DFT results

We ran r²SCAN+D3(BJ) on a neutral vacant Ga site (Vac_{Ga}) (site 2 of 4) in ordered GaSe₀.₇₅S₀.₂₅ in No. 26 (cell size N_atoms = 32) and found that its average outward breathing displacement of the defect's nearest neighbours is -0.228 Å and its maximum displacement of a host atom from its unrelaxed position is 1.351 Å. We ran r2SCAN meta-GGA on a neutral Ca-on-Pd antisite in CaPd4Au8 in C2/m (26-atom cell) and found that its average outward breathing displacement of the defect's nearest neighbours is 0.107 Å and its maximum displacement of a host atom from its unrelaxed position is 0.310 Å.